Computed values

Na₂Mn(NH₂)₄ (101̄) surface (P2₁/c), H termination above H (out of NaNH), NH₂ (out of NaN₃H₃), H, NaN₂H (out of NaN₃H₃), NaN (out of NaNH) and Mn, from the bulk band edges by HSE06 => ionization energy 4.5 eV
rock-salt CsH (Fm-3m), (100) surface, ending in CsH over CsH, from the bulk band edges by HSE06 => electron affinity 0.6 eV
10H-zinc sulfide (P6₃mc), Cl atom occupying a S lattice site (Cl_S), 2b site (1/3, 2/3, 0.18) by r²SCAN with HSE06 band edges (remark: further charges may be stable) => transition level above valence band (+1/-1) 3.32 eV, transition level below conduction band (+1/-1) 0.06 eV
Co₂NiIrAl₄ (R3̄m), neutral Co vacancy (V_Co), cobalt-rich environment by r²SCAN => unrelaxed formation energy 0.96 eV, change of net moment 1.9 μB
lanthanum aluminate, Naᵢ diffusion, rhombohedral, 1+ charge state by CCSD(T) embedded in RPA+ (remark: this method missed its lab check) => migration barrier (in all three dimensions) 1.20 eV
C₁₁H₁₀O₃ (P2₁), C vacancy (V_C), Wyckoff 2a, (x, y, z) = (0.01, 0.0, 0.07), μi fixed by the compound's decomposition products by r²SCAN+rVV10 with HSE06 band edges (remark: Its formation energy is below zero at every Fermi level, so either the crystal takes up this defect in bulk, or a competing phase that would limit it isn't listed) => formation energy with Fermi level at valence band top (charge +1) -0.17 eV, formation energy with Fermi level at valence band top (charge 0) -0.42 eV
Ba2LaSbO6 (R-3), Mg on La's site by r²SCAN with HSE06 band edges => zero phonon line (electron capture at charge 0) 4.79 eV, relaxation energy (electron capture at charge 0) 1.17 eV, mean phonon energy (electron capture at charge 0) 47 meV, lower bound on the Huang Rhys factor (electron capture at charge 0) 24.6, classical barrier to nonradiative capture (electron capture at charge 0) 2.81 eV, emission peak if radiative (electron capture at charge 0) 3.63 eV
Y5GaS9 (P-1), (001) surface, ending in 2 S over Y, from the bulk band edges by r²SCAN+rVV10 => ionization energy 6.4 eV